Simulation summary

- clean, unfunctionalized surface of amorphous HfO2, reaction Mo(CO)6 → MoC6O6* (in which its C bonds to the surface's O), supercell area 1.19 nm², p_gas = 10 Pa: transition-state theory on rev-vdW-DF2//r2SCAN+rVV10 (remark: this method missed its lab check on sticking probabilities; one patch of a glass that a learned potential made; the product can fall back, so it assumes a further step that takes 1 s) log10 of the net turnover frequency in s⁻¹ at 150 °C, neglecting competing reactions -4.4, log10 of the net turnover frequency in s⁻¹ at 250 °C, neglecting competing reactions -6.4, log10 of the net turnover frequency in s⁻¹ at 350 °C, neglecting competing reactions -7.8, log10 of the net turnover frequency in s⁻¹ at 450 °C, neglecting competing reactions -8.7
- clean (100) surface of TiN, SiH3(NSi2H6) adsorbed on a full inhibitor layer of butanethiol (bound by BuSH → C4H9S* + ½ H2; 5.6 per nm²), supercell area 1.78 nm², p_gas = 10 Pa: transition-state theory on r2SCAN+rVV10 (remark: not checked against measurements; the reference layer relaxed to a lower form; with estimated vibrations) log10(θ) at adsorption-desorption equilibrium for the intact molecule, 250 °C, reactions ignored -9.8
- bare W(110) surface, reaction Hf(MeCp)2Me2 → C14H19Hf* + H* (by C-H scission; Hf(MeCp)2Me2 = dimethylbis(methylcyclopentadienyl)hafnium) at a full inhibitor layer of aniline (bound by aniline → C6H6N* + ½ H2; 2.7 per nm²), less one molecule per cell,, supercell area 1.48 nm², p_gas = 10 Pa: transition-state theory on optB88-vdW//r2SCAN+rVV10 (remark: not checked against measurements; with estimated vibrations) Arrhenius activation energy E_a with the adsorbed state as initial state, T = 250 °C 0.32 eV, log10(k/s⁻¹) from the adsorbed state at 250 °C 8.2, log10 k_r (reverse reaction, k_r in s⁻¹) at 250 °C 4.2, log10 of the reactive sticking coefficient at 250 °C 0.0
- bare Ru(0001) surface, tris(tert-butoxy)(hydroxy)silane adsorbed on a full inhibitor layer of aniline (bound by aniline → C6H6N* + ½ H2; 1.9 per nm²), less one molecule per cell,, supercell area 1.57 nm², p_gas = 10 Pa: transition-state theory on r2SCAN+rVV10 (remark: not checked against measurements; with estimated vibrations) log10(θ) at adsorption-desorption equilibrium for the intact molecule, 250 °C, reactions ignored 0.0
- bare Cu(111) surface, reaction [C8H18O3P]* + Ru(tmm)(CO)3 → [C8H18O3P]Ru(tmm)(CO)2* + CO (Ru(tmm)(CO)3 = tricarbonyl(trimethylenemethane)ruthenium) at a full inhibitor layer of octylphosphonic acid (bound by OctPO3H2 → PC8H18O3* + ½ H2; 5.4 per nm²), less one molecule per cell,, supercell area 1.48 nm², p_gas = 10 Pa: transition-state theory on rev-vdW-DF2//r2SCAN+rVV10 (remark: not checked against measurements; from a constrained structure, not a true saddle; its electronic state is in doubt; the final products' energy is unknown; the reference layer relaxed to a lower form; with estimated vibrations) log10 of the net turnover frequency in s⁻¹ at 150 °C, neglecting competing reactions -48.6, log10 of the net turnover frequency in s⁻¹ at 250 °C, neglecting competing reactions -39.5, log10 of the net turnover frequency in s⁻¹ at 350 °C, neglecting competing reactions -33.3
- amorphous SiO2 with 4.1 OH per nm², trihydrido(trimethylamine)aluminium adsorbed, 1.45 nm² cell: transition-state theory on optB88-vdW//r2SCAN+rVV10 (remark: not checked against measurements; one patch of a glass that a learned potential made; the slab has a lower form) Arrhenius parameter E_a of molecular desorption at 250 °C 1.24 eV, log10 k_des (k_des in s⁻¹) for desorption of the intact molecule at 150 °C 2.0, log10 k_des (k_des in s⁻¹) for desorption of the intact molecule at 250 °C 4.9, log10 k_des (k_des in s⁻¹) for desorption of the intact molecule at 350 °C 6.8, log10 k_des (k_des in s⁻¹) for desorption of the intact molecule at 450 °C 8.1